Simulation summary

[optB88-vdW] Sr2CaIn2As4 [C2/m] (remark: doubtful: it includes the strain energy of another functional's geometry): E_mix (ref. Sr3In2As4 and Ca3In2As4, both C2/m) = -4.116 meV atom⁻¹